We ran PBE on HfSiO4 (P21/c) and found that its average distance from Hf to its 6 nearest neighbors is 2.077 Å.

When a Ta<sub>2</sub>O<sub>5</sub>(010) slab (Cmmm) (t<sub>film</sub> = 6.6 Å) is calculated with PBE, the electron affinity is 3.71 eV. As measured, Ta2O5 (phase not stated) has an electron affinity of 3.3 eV.

We ran PBE on a Fe<sub>2</sub>CoAu(110) slab (Pmmm) (t<sub>film</sub> = 4.3 Å) (remark: doubtful) and found that its spin polarisation near the Fermi level is -68.61 %.

We ran r2SCAN+D3(BJ) on 1T-HfS<sub>2</sub> and found that its mean atomic volume is 22.4 Å3/atom.